According to rev-vdW-DF2, Hacac adsorbed on Si-terminated CoSi2(111) (Hacac: acetylacetone (enol)) has a shortest C-Co distance (adsorbate C, surface Co) of 2.10 Å, a shortest C-Si distance (adsorbate C, surface Si) of 2.16 Å, a shortest O-Si distance (adsorbate O, surface Si) of 1.72 Å, a maximum C–C bond distance in the adsorbate of 1.52 Å and a max. C-O bond length (adsorbate) of 1.48 Å.